Calculated properties

Within r²SCAN+D3(BJ), Se replacing Ru in cubic O2Ru (No. 205) (25% Se doping) is found to have a density of states within about 0.4 eV of the Fermi level of 0.570 states/eV per atom.
A neutral Au-on-Al antisite (site 1 of 4) in tetragonal Al8Au4CaSi (No. 99) (28-atom host supercell, chemical potentials taken from the elemental phases) was studied in r²SCAN-L (remark: doubtful: it includes the strain energy of another functional's geometry), where its defect formation energy equals -0.08 eV.
Within rev-vdW-DF2, the (10-10) facet of hexagonal Au5Ba (No. 191) (4.0 Å thick film) is found to have a work function of 5.00 eV.
cubic AlW (No. 227) was studied in HSE03, where its density of states within about 0.2 eV of the Fermi level equals 0.170 states/eV per atom and its mean Fermi velocity equals 5.405 10⁵ m/s.
The (100) surface of In2AlNAs2 (I-4m2) (7.9 Å film) was studied in HSE, where its theoretical band gap equals 0.55 eV.
monoclinic Al2GaTi3 (No. 12) was studied in GGA-PBEsol, where its energy of formation equals -0.45 eV per atom.
Pt replacing Cu in rhombohedral CuRu3Ta2Ti2 (No. 160) (substituted fraction x = 1/4) was studied in BEEF-vdW (remark: doubtful: it includes the strain energy of another functional's geometry), where its substitution energy equals -0.95 eV.
Within HSE, Bi replacing Te (next to 2 Cd and 2 Mg) in orthorhombic Cd3MgTe4 (No. 38) (substituted fraction x = 1/16) (remark: doubtful: it includes the strain energy of another functional's geometry) is found to have a substitution energy of 2.70 eV.